DFT results

At the DFT-PBEsol level, Ba3MgAg2 (P4/mmm) shows a K0 of 24 GPa.

According to DFT-HSE06, orthorhombic HfMoN2 (hafnium molybdenum nitride) (Pmmn) has a V/N of 10.7 Å³ per atom.

According to DFT-r2SCAN, rhombohedral MgIn2HfO6 (magnesium indium hafnium oxide) (R3) has a lowest ω_opt(Γ) (< 0 if imaginary) of 124.7 cm^-1.

In the lab, KNO3 (Pnma) shows a formation enthalpy of -494.63 kJ/mol (298.15 K). According to DFT (LDA), rhombohedral nitrate of potash (KNO3) (R32) has an enthalpy of formation of -1.33 eV per atom.

According to rVV10, GaAl5P5As (Cm) has an enthalpy of formation of -0.61 eV per atom.

According to DFT-PBEsol, rhombohedral SrNi4O8 (strontium nickel oxide) (R-3m) has a net magnetic moment μ of 0.15 μ_B/atom.

According to EAM (force field), cubic Ti3Pt intermetallic (Pm-3n) (+1.5% shear strain between [001] and [110]) has a lowest ω_opt(Γ) (< 0 if imaginary) of 67.98 cm^-1.

According to DFT-r2SCAN, LaCu2InO4 (P-3m1) (+3% biaxial strain in the (0001) plane) has a lowest ω_opt(Γ) (< 0 if imaginary) of 28.28 cm^-1.

According to DFT-r2SCAN, tetragonal Y4AgCd intermetallic (P4/mmm) has a mass per unit volume of 5.661 g/cm^3, a nearest-neighbor distance averaged over all atoms of 3.187 Å, an a-axis lattice constant of 3.612 Å, a cell length c of 12.95 Å and an avg. NN distance at the Cd site (12 neighbors) of 3.358 Å.

According to DFT-HSE06, InGa2BP4 (R3m) has a V/N of 19.4 Å³ per atom.

According to vdW-DF-C09, orthorhombic ordered Sn0.5Ge0.4Si0.1 (Imm2) (at 4 GPa) has a V/N of 27.1 Å³ per atom.

At the HISS+SOC level, monoclinic Li2Al2SSe3 (C2) shows a calculated minimum vertical band gap of 4.327 eV.